We ran DFT-LDA on the (100) surface of AgTeI (C2/m) (10.9 Å film) (remark: doubtful: it includes the strain energy of another functional's geometry) and found that its E$_{surf}$ is 0.20 J m-2.

When the (11-20) surface plane of MgLa$_{2}$VO$_{6}$ (magnesium lanthanum vanadium oxide) (R-3) (11.1 Å film) is calculated with r2SCAN meta-GGA, the E$_{surf}$ is 1.17 J m-2.

When the (010) surface plane of Sr-Rh-Ga compound SrRh$_{2}$Ga$_{2}$ (Fddd) (7.8 Å film) is calculated with r2SCAN meta-GGA, the E$_{surf}$ is 1.43 J m-2.

When the (11-20) surface plane of InSc$_{4}$GeC$_{2}$ (P-6m2) (6.6 Å film) is calculated with HSE06 hybrid DFT (remark: doubtful: it includes the strain energy of another functional's geometry), the E$_{surf}$ is 1.46 J m-2.

When the (001) surface plane of MnGaGe (manganese gallium germanide) (I4/mmm) (11.5 Å film) is calculated with HSE06 hybrid DFT (remark: doubtful: it includes the strain energy of another functional's geometry), the E$_{surf}$ is 0.63 J m-2.

When the (10-10) surface of ZrTiSn (P-62m) (19.3 Å film) is calculated with MS1 (remark: doubtful: it includes the strain energy of another functional's geometry), the E$_{surf}$ is 2.01 J m-2.

When the (001) surface of TaPd2 (I4/mmm) (8.4 Å film) is calculated with PET-MAD-S 1.6 (machine-learned potential), the E$_{surf}$ is 2.01 J m-2.

We ran HSE06 hybrid DFT on the (100) surface plane of Hf-Zr-Ga compound HfZr$_{2}$Ga$_{2}$ (P4/mbm) (7.2 Å film) (remark: doubtful: it includes the strain energy of another functional's geometry) and found that its E$_{surf}$ is 2.22 J m-2.

When the (110) surface plane of Y-Ru-Au compound Y$_{3}$Ru$_{2}$Au (P4/mmm) (4.8 Å film) is calculated with HSE06 hybrid DFT (remark: doubtful: it includes the strain energy of another functional's geometry), the E$_{surf}$ is 1.31 J m-2.

When the (010) surface of InSb2Se (P-1) (13.9 Å film) is calculated with MS-PBEl (remark: doubtful: it includes the strain energy of another functional's geometry), the E$_{surf}$ is 0.00 J m-2.

We ran SOGGA on the (101) surface plane of Y-V-Al compound YV$_{2}$Al$_{4}$ (I4/mmm) (4.1 Å film) (remark: doubtful: it includes the strain energy of another functional's geometry) and found that its E$_{surf}$ is 1.97 J m-2.

When the (110) surface plane of antifluorite dicalcium stannide (10.6 Å film) is calculated with r²SCAN+SOC (remark: doubtful: it includes the strain energy of another functional's geometry), the E$_{surf}$ is 0.68 J m-2.